| formula | symmetry | system | functional | remark | highest Γ-point phonon frequency [cm-1] |
|---|---|---|---|---|---|
| Au2Cu2SnSb | I4mm | - | HSE06 | without LO-TO splitting | 174 |
| Na2HPS4 | P1 | - | PET-MAD-S 1.6 (machine-learned potential) | without LO-TO splitting | 2475 |
| HgZn3SeTe3 | Pmm2 | +1.12% shear deformation between [100] and [010] | Stillinger-Weber (force field) | without LO-TO splitting | 305 |
| SnGeSi2O8 | Cmmm | - | PBEsol | without LO-TO splitting | 860 |